First-principles data

1. AlAgSe2 (P-4m2), zinc dopant on a silver site, site fraction 1/8: GGA-PBEsol substitution energy 0.37 eV
2. IrLiCs2Br6 (P-3m1), tellurium dopant on a bromine site, site fraction 1/18: r²SCAN substitution energy 2.15 eV
3. In3GaAl2Sb6 (P2), Tl substituting for In (site 1 of 2), 1 in 6: r²SCAN substitution energy 0.73 eV
4. AlPt3 (I4/mcm), tantalum dopant on a platinum site (site 1 of 2), site fraction 1/24: r²SCAN substitution energy -0.43 eV
5. SnZnCu2Se4 (I-42m), gold dopant on a copper site, site fraction 1/8: r²SCAN substitution energy 0.84 eV
6. Mg3CdZn2O6 (Pmm2), Al substituting for Zn (site 1 of 2), 1 in 8: HSE substitution energy -3.05 eV
7. Ni2Rh2AsP (P4mm), copper dopant on a rhodium site (next to 1 P), site fraction 1/8: SCAN (remark: doubtful: it includes the strain energy of another functional's geometry) substitution energy 1.77 eV
8. Mo5Sb4 (I4/m), tin dopant on an antimony site, site fraction 1/12: PET-MAD-S 1.6 (machine-learned potential) substitution energy 0.25 eV
9. C15 Cr2Nb, vanadium dopant on a chromium site, site fraction 1/16: MACE-MPA-0 (machine-learned potential) substitution energy -0.39 eV
10. HfBa4O6 (R-3c), strontium dopant on a barium site (6-fold site), site fraction 1/16: r²SCAN+D3(BJ) substitution energy -0.66 eV
11. Ga2B3P5 (Imm2), tin dopant on a phosphorus site (next to 1 B), site fraction 1/15: SevenNet-l3i5 (machine-learned potential) substitution energy 1.55 eV
12. Lu3Au3Sb4 (I-43d), Sc substituting for Lu, 1 in 12: r²SCAN+SOC (remark: doubtful: it includes the strain energy of another functional's geometry) substitution energy 0.35 eV
13. AgInTe2 (I-42d), P substituting for In, 1 in 8: HSE (remark: doubtful: it includes the strain energy of another functional's geometry) substitution energy 2.85 eV
14. AlAu2Zr3 (Fd-3m), molybdenum dopant on a zirconium site, site fraction 1/12: N12 substitution energy 1.29 eV
15. Pb5Se2Te3 (C2/m), lithium dopant on a lead site (next to 6 Se), site fraction 1/15: r²SCAN substitution energy -0.25 eV
16. Mg3Pb3P2TeO14 (P321), F substituting for O (site 3 of 3), 1 in 28: SevenNet-0 (machine-learned potential) substitution energy 0.07 eV